Computed values

## aqueous [AsO2(C2O4)(OH)]²⁻, distorted tetrahedral, singlet, ligand bound by 1 carboxyl O; ligand, in any protonation state: oxalate
ωB97M-V/SMD//B3LYP-D4 with no outer waters results
As-O(carboxyl) bond order (Wiberg): 0.53
lowest As–oxo Wiberg bond index: 1.15
highest As–oxo Wiberg bond order: 1.16
arsenic–hydroxo Wiberg bond order (WBO): 0.72